With r²SCAN, we obtain for a neutral iridium vacancy in YIr₃ [P6₃/mmc] (Ir-rich) a defect formation enthalpy ΔHf of 0.33 eV. With r²SCAN, we obtain for the (001) surface of Ba₃HfO₅ [P4/mmm] a specific surface energy of 0.54 J/m². Calculations on LaBi10CuTa4O28 [P1] with HSEsol yield a net magnetization of 0.00 μ_B/atom. With HSE06 with spin-orbit coupling, we obtain for Hg₂CdSe₃ [Cc] a minimum direct gap minus fundamental gap from HSE06 with spin-orbit coupling of 0.00 eV and a SOC-induced band gap narrowing (HSE06) of 0.12 eV. Calculations on Tm₂Ni₂O₇ [Fd3̄m] (element: O) with r2SCAN+U yield a surface oxygen vacancy formation energy of -0.45 eV. Calculations on Ni₁₆Ge₁₅Te [Pm] with r²SCAN yield an atomic volume of 13.9 Å³/atom. With r2SCAN+rVV10, we obtain for NbMo₃O₈ [P1] a calculated bandgap energy of 0.00 eV. Calculations on KBa3Zr3O8F3 [P4/nmm] (no spin) with r2SCAN+rVV10 yield a theoretical density of 5.52 g/cm3 and a cohesive energy of 6.49 eV atom⁻¹.